DFT results

## PtPd₆Au₂(100) slab (C2/m, #12), 12.5 Å thick film
r2SCAN results
E_surf: 1.62 J/m²

## ScIn₂AlN₄ (P3m1, #156), Zn atom occupying an Al lattice site (ZnAl), 1/4 substitution
HSE06 results
calculated max. energy gap near EF: 1.623 eV
calculated ε(lowest unoccupied) − ε(highest occupied): 0.000 eV
net spin magnetisation per cell: 1 Bohr magnetons
maximum site-projected spin moment: 0.295 Bohr magnetons